Calculated properties

Co2PdNi4 (space group I4mm) | EAM (force field) | lowest optical-branch frequency at the BZ center (negative for an imaginary mode) 81.23 cm-1
YAlCO (space group R-3m) | DFT (PBEsol) | lowest optical-branch frequency at the BZ center (negative for an imaginary mode) 105.7 cm-1
La2MoO6 (space group Ccce) | PET-OMat-S (machine-learned potential) | lowest optical-branch frequency at the BZ center (negative for an imaginary mode) 69.57 cm-1
krypton (Kr) (space group P6_3/mmc), [1-100] axis strained uniaxially by -1% | rVV10 | lowest optical-branch frequency at the BZ center (negative for an imaginary mode) 24.17 cm-1
Ca2Cu3As (space group R-3m) | PET-OMat-S (machine-learned potential) | lowest optical-branch frequency at the BZ center (negative for an imaginary mode) 82.53 cm-1
K2Li2CuPdS4 (space group Cm) | MACE-MPA-0 (machine-learned potential) | lowest optical-branch frequency at the BZ center (negative for an imaginary mode) 25.48 cm-1
TaMoAuAl5 (space group Pmm2) | HSE06 hybrid DFT | lowest optical-branch frequency at the BZ center (negative for an imaginary mode) 86.94 cm-1
InBi3Se2Te4 (space group Imm2) | PET-OMat-S (machine-learned potential) | lowest optical-branch frequency at the BZ center (negative for an imaginary mode) -59.12 cm-1
GeSi5 (space group P-3m1), +1% uniaxial strain along [0001] | DFT (PBEsol) | lowest optical-branch frequency at the BZ center (negative for an imaginary mode) 54.56 cm-1
Cs2RuCl2Br4 (space group I4/mmm) | SevenNet-0 (machine-learned potential) (remark: doubtful: it relaxed to a cell whose proportions differ from the given one's by over 8%) | lowest optical-branch frequency at the BZ center (negative for an imaginary mode) 17.21 cm-1
CuFeBi (space group P4/nmm) | rVV10 | lowest optical-branch frequency at the BZ center (negative for an imaginary mode) 65.37 cm-1
CuZnScSe3 (space group Cm) | MACE-MPA-0 (machine-learned potential) | lowest optical-branch frequency at the BZ center (negative for an imaginary mode) 31.48 cm-1
Ta2Co3NiSi4 (space group P-4m2) | PET-OMat-S (machine-learned potential) | lowest optical-branch frequency at the BZ center (negative for an imaginary mode) 80.17 cm-1
silver antimony disulfide (AgSbS2) (space group P4mm) | PBEsol+D3(BJ) | lowest optical-branch frequency at the BZ center (negative for an imaginary mode) 33.18 cm-1
SrLiSeF (space group P4/nmm) | DFT (PBEsol) | lowest optical-branch frequency at the BZ center (negative for an imaginary mode) 85.60 cm-1 | mean electronic dielectric constant ε∞ 4.218 | direction-averaged n(0) 2.054 | Δn (ne − no) -0.137
SrCu4Ge3 (space group P4/mmm) | HSE06 hybrid DFT | lowest optical-branch frequency at the BZ center (negative for an imaginary mode) 45.07 cm-1
CGa4Cl6O (space group R3m) | SevenNet-l3i5+D3(BJ) (machine-learned potential) | lowest optical-branch frequency at the BZ center (negative for an imaginary mode) -74.07 cm-1
Ni7Ge3Si (space group P-6m2) | SevenNet-l3i5 (machine-learned potential) | lowest optical-branch frequency at the BZ center (negative for an imaginary mode) 50.45 cm-1
C8O4Te2 (space group Pnnm), +3% biaxial strain in the (001) plane | rVV10 | lowest optical-branch frequency at the BZ center (negative for an imaginary mode) 21.96 cm-1
barium molybdate(VI) (BaMoO4) (space group I4_1/amd) | PET-MAD-S 1.6 (machine-learned potential) | lowest optical-branch frequency at the BZ center (negative for an imaginary mode) 39.22 cm-1
Hg3ZnSe4 (space group Amm2) | Stillinger-Weber (force field) | lowest optical-branch frequency at the BZ center (negative for an imaginary mode) 47.99 cm-1
HfZr3Si2Ge2 (space group Pm) | PET-MAD-S 1.6 (machine-learned potential) | lowest optical-branch frequency at the BZ center (negative for an imaginary mode) 105.5 cm-1
Mg3Ag2P2Te (space group P4/mmm) | SevenNet-l3i5 (machine-learned potential) | lowest optical-branch frequency at the BZ center (negative for an imaginary mode) -103.6 cm-1
La12AlSn3 (space group P4/mmm) | MACE-MPA-0 (machine-learned potential) | lowest optical-branch frequency at the BZ center (negative for an imaginary mode) 33.23 cm-1
BaPbHf2O6 (space group Fm-3m) | SevenNet-l3i5 (machine-learned potential) | lowest optical-branch frequency at the BZ center (negative for an imaginary mode) -105.5 cm-1
TaWCo3Al3 (space group Pmm2) | r2SCAN meta-GGA (remark: doubtful) | lowest optical-branch frequency at the BZ center (negative for an imaginary mode) 58.23 cm-1
Co4AgFe (space group Pmm2) | EAM (force field) | lowest optical-branch frequency at the BZ center (negative for an imaginary mode) 79.48 cm-1
Pd4Co3Sn2 (space group C2/m) | PET-OMat-S (machine-learned potential) | lowest optical-branch frequency at the BZ center (negative for an imaginary mode) 61.15 cm-1
CoNi2Si4 (space group R-3m) | DFT (PBEsol) | lowest optical-branch frequency at the BZ center (negative for an imaginary mode) 144.1 cm-1
C2H4N4 (space group P2_1/c), P = 1.5 GPa | CHGNet 0.3.0+D3(BJ) (machine-learned potential) | lowest optical-branch frequency at the BZ center (negative for an imaginary mode) 43.29 cm-1
CuCoCl3I (space group P1) | PET-OMat-S (machine-learned potential) | lowest optical-branch frequency at the BZ center (negative for an imaginary mode) 38.90 cm-1
Hf2Ti2SnS10 (space group C2/m) | PET-MAD-S 1.6+D3(BJ) (machine-learned potential) | lowest optical-branch frequency at the BZ center (negative for an imaginary mode) 47.54 cm-1